DFT results

Task: estimate the AM05 result for AuCuGa$_{2}$Sc$_{2}$ [Pmc2$_{1}$] (remark: doubtful: it includes the strain energy of another functional's geometry).
Answer: energy of mixing from ScCuGa and ScAuGa in the Pnma structure 2.28 meV/atom